Compound  Symmetry  System  Functional  Remark  Result
C10H8ClCuN2S  P-1  -  r²SCAN and r²SCAN+rVV10  -  static permittivity 4.5
GaAlO3  Pna21  conduction electrons  r²SCAN with spin–orbit coupling  -  highest power factor over relaxation time (300 K) 2.4 ×10¹⁰ W/(m K² s); highest power factor over relaxation time (600 K) 6.7 ×10¹⁰ W/(m K² s); highest power factor over relaxation time (900 K) 12 ×10¹⁰ W/(m K² s)
Ba3MnRu2O9  P-3m1  at 600 kelvin  r²SCAN+U  -  lattice thermal conductivity within one 100 nm grain (a) 2.2 W/(m K); lattice thermal conductivity within one 100 nm grain (b) 2.2 W/(m K); lattice thermal conductivity within one 100 nm grain (c) 2.0 W/(m K)
Ta2PdSe6  C2/m  -  r²SCAN with spin–orbit coupling  The undoped crystal's own electrons and holes change the coefficient by 10 μV/K or more up to 10²⁰ per cm³ at 300 K, up to 10²⁰ at 600 K and up to 10²¹ at 900 K, and the second set's often at heavier doping and lower temperature too. Those values, of which some even have their sign reversed, hang on the overlap, and on giving electrons and holes the same relaxation time. r2SCAN can close a real gap. HSE06 gives these bands no gap  undoped Seebeck coefficient (300 K) -15 μV/K; undoped Seebeck coefficient (600 K) -15 μV/K; undoped Seebeck coefficient (900 K) -14 μV/K